Calculated properties

ωB97M-V/SMD//B3LYP-D4 with no outer waters gives the water-solvated [Ni(C2H2O2S)(H2O)4] complex (octahedral, triplet, ligand bound by 1 carboxyl O and 1 thiol S; ligand, in any protonation state: thioglycolate) a Ni–ligand Wiberg bond order (carboxyl O donor) of 0.20, a Wiberg bond order from Ni to the ligand's thiol S of 0.37, a lowest Wiberg index between nickel and an aqua ligand of 0.13 and a maximum nickel–water bond order (Wiberg) of 0.14.

ωB97M-V/SMD//B3LYP-D4 with no outer waters gives the aqueous [Ni(C6H5O7)(H2O)3]⁻ ion (octahedral, triplet, ligand bound by 1 alcohol OH and 2 carboxyl O, protonated at coordinated alcohol O; ligand, in any protonation state: citrate) a Ni–ligand Wiberg bond order (carboxyl O donor) of 0.20, a Wiberg bond order from Ni to the ligand's alcohol OH of 0.17 and a Wiberg bond order between Ni and coordinated water of 0.15.

ωB97M-V/SMD//B3LYP-D4 with no outer waters predicts that aqueous [Ni(C5H7NO4)(H2O)3] (octahedral, triplet, ligand bound by 1 amine N and 2 carboxyl O; ligand, in any protonation state: L-glutamate) has a Ni–ligand Wiberg bond order (carboxyl O donor) of 0.20, a Wiberg bond order of the Ni–N(amine) bond of 0.23 and a Wiberg bond order between Ni and coordinated water of 0.14.

ωB97M-V/SMD//B3LYP-D4 with no outer waters predicts that the water-solvated [Ni(C2H3O2)(OH)(H2O)4] complex (octahedral, triplet, ligand bound by 1 carboxyl O; ligand, in any protonation state: acetate) has a Ni–ligand Wiberg bond order (carboxyl O donor) of 0.17, a WBI of the Ni–O(hydroxide) bond of 0.28, a lowest Wiberg index between nickel and an aqua ligand of 0.14 and a maximum nickel–water bond order (Wiberg) of 0.15.